Simulation summary

Crystal  Case  Functional  Remark  d_As-P (new bond, final state) [angstrom]
otherwise clean InP(110)  reaction AsH2* + H* → AsH* + H2(g) (elimination from an adsorbed fragment; the group's H leaves with the other site's H, and its As atom bonds to that site) at two bonded surface atoms (In-AsH2 and P-H), 1.47 nm² cell  r2SCAN+rVV10  the surface rearranged as it relaxed  2.39